Calculated properties

| Crystal | Space group | System | Functional | DOS near E<sub>F</sub> (about ±0.4 eV) [states/eV per atom] |
|---|---|---|---|---|
| Ni<sub>2</sub>Si | Pnma | -1% uniaxial strain along [010] | HSE06 | 0.259 |